Calculated properties

monoclinic GaIn$_{3}$Te$_{4}$ (space group Pm), 2D form, 3-layer-thick film by PET-MAD-S 1.6+D3(BJ) (machine-learned potential) → cleavage energy 0.29 J/m²
Sb2SeTe2 (space group R-3m), sheet, 2 layers by PBE+D3(BJ) → cleavage energy 0.43 J/m²
4Hb-Se$_{2}$Ta (space group P6$_{3}$/mmc), 2D form, 5-layer-thick film by PBE+D3(BJ) (remark: doubtful) → cleavage energy 0.66 J/m²
hexagonal GaSe (space group P-6m2), 2D form, 4-layer-thick film by PET-OMAD-S+D3(BJ) (machine-learned potential) → cleavage energy 0.51 J/m²
rucklidgeite (Bi$_{2}$PbTe$_{4}$), 2D form, layer count 1 by DFT (LDA) → cleavage energy 0.28 J/m²
tetragonal CuO$_{2}$Pb (space group P4mm), 2D form, 2-layer-thick film by rev-vdW-DF2 → cleavage energy 0.62 J/m²
trigonal MoSeTe (space group P-3m1), 2D form, 4-layer-thick film by r2SCAN+D3(BJ) → cleavage energy 0.45 J/m²
rhombohedral Bi2Se3 (space group R-3m), sheet, 1 layer by r2SCAN+D3(BJ) → cleavage energy 0.31 J/m²